Calculated properties

Crystal  Symmetry  Method  Result
VMoPt4  P4/mmm  DFT-r2SCAN  ρλ product along the least favorable axis 33.0 ×10⁻¹⁶ Ω m²
Li3Mn(PO4)2  C2/c  DFT-HSE06  calculated bandgap energy 3.60 eV